Calculated properties

When C2/m β-Ga2O3 with 4.17% Pb-for-Ga substitution (1.6×10²¹ dopants per cm³) (periodic supercell, dopant charge state q = 0, site next to 6 O, undoped r2SCAN cell parameters, site point group m, SOC not included) is calculated with LAK on r2SCAN geometries (remark: not checked against measurements; another form is close in energy, and other methods may prefer it), the calculated mean energy of the minority-spin Pb s level in the gap (above the valence band edge) is 3.15 eV, the calculated bottom of the minority-spin Pb s level in the gap (above the valence band edge) is 2.77 eV, the calculated top of the minority-spin Pb s level in the gap (above the valence band edge) is 3.27 eV, the filling of the minority-spin Pb s level in the gap is 0.0 % and the share on Pb of the minority-spin Pb s level in the gap is 38 %.

We ran LAK on r2SCAN geometries on β-Ga2O3:Pb (C2/m, [Pb] = 6.3×10²⁰ cm⁻³, on 1.67% of Ga sites) (periodic supercell, dopant charge state q = 0, site next to 6 O, undoped r2SCAN cell parameters, site point group m, SOC not included) (remark: not checked against measurements; another form is close in energy, and other methods may prefer it) and found that its calculated mean energy of the minority-spin Pb s level in the gap (above the valence band edge) is 2.98 eV, its calculated bottom of the minority-spin Pb s level in the gap (above the valence band edge) is 2.76 eV, its calculated top of the minority-spin Pb s level in the gap (above the valence band edge) is 3.03 eV, its filling of the minority-spin Pb s level in the gap is 0.0 % and its share on Pb of the minority-spin Pb s level in the gap is 36 %.